DFT results

Q: What does HSE06, as a correction to r²SCAN+rVV10 give for the (001) tetragonal bismuth oxybromide surface?
A: The ionisation energy by HSE06 is 7.58 eV and the electron affinity by HSE06 is 4.57 eV.
Experimentally, BiOBr (P4/nmm) has an ionisation energy of 5.94 eV (as-prepared powder, UPS).

Task: estimate the r²SCAN+rVV10 result for NiIn31Sn16Se16 (P2).
Answer: formation energy -0.26 eV/atom